Formula	Symmetry	System	Theory	Displacement of La from the lattice site [Å]
AlSb	F-43m	La on Al's site, neutral, La relaxed off the site, like an interstitial beside a vacancy	r²SCAN	1.14
4H-SiC	-	C-site La (La_C), 4H polytype, hexagonal C site, charge state +3, La relaxed off-center	r²SCAN	0.90